First-principles data

Within PBEsol, the band of the O-H stretch of weakly hydrogen-bonded OH bonded to two Al (mixed with the O-H stretch of hydrogen-bonded OH bonded to two Al; one mode per cell) at the reacting site after the step O-H* + SiH2Cl2 → O-SiH2Cl* + HCl on OH-terminated α-Al2O3(0001) with 15.3 bridging OH nm⁻² (simulation cell of 1.4 nm²) (remark: not checked against measurements; the product may have lower forms) is found to have an infrared intensity (per cell, field normal to the surface) of 99 km/mol.

An O atom (neighbours Ga at 1.85 Å (which has 4 O), Ga at 1.90 Å (5 O), Ga at 2.05 Å (5 O)) in amorphous In-Ga-Zn oxide (In:Ga:Zn = 1:2:1) (defect-free, quenched sample 8, 1 eV broadening, energy scale calibrated to ZnO's measured peak) was studied in r²SCAN with a full core hole (remark: not checked against measurements; a learned potential made the glass), where its peak cross-section of the O K-edge absorption (1st of 3 peaks) equals 1.08 Mb, its peak cross-section of the O K-edge absorption (2nd of 3 peaks) equals 0.71 Mb and its peak cross-section of the O K-edge absorption (3rd of 3 peaks) equals 0.44 Mb.

Within r²SCAN+rVV10//rev-vdW-DF2, the reaction Rh(acac)(cod)* → Rh(acac)* + cod* on Rh(211) precovered with 5.6 CH3 per nm² (1.78 nm² cell, acac: acetylacetonate, cod: 1,5-cyclooctadiene) (remark: the same calculation in rev-vdW-DF2 missed its lab check on clean surfaces' barriers; the layer rearranges into a higher form than its reference, and a lower one may exist; a lower path may have been missed; DFT didn't follow the whole path; the slab's lower magnetic state isn't used) is found to have an activation barrier from the adsorbed reactant of 3.01 eV and an energy of the transition state relative to the gas-phase reactant of 1.39 eV.

The band of the O-H stretch of hydrogen-bonded OH bonded to Si (one mode per cell) at the reacting site before the step Al-O-H* + Hf(NMe2)4 → Al-O-Hf(NMe2)3* + HNMe2 (earlier: AlMe3 monomer binds at O-H and loses Me as CH4, then H2O replaces the grafted group's Me with OH, releasing CH4 (twice)) on α-cristobalite SiO2(101) surface with 4.9 single silanol groups per nm² (simulation cell of 1.6 nm²) was studied in r²SCAN+rVV10, where its mean length of the stretching bonds equals 0.991 Å, its Cartesian force constant between the bond's two atoms (along the bond) equals 36.9 eV/Å² and its hydrogen-bond length from H to O equals 1.73 Å.